When LaRuCoAs2 (space group I-4m2) is calculated with HSE, the incompressibility is 120 GPa.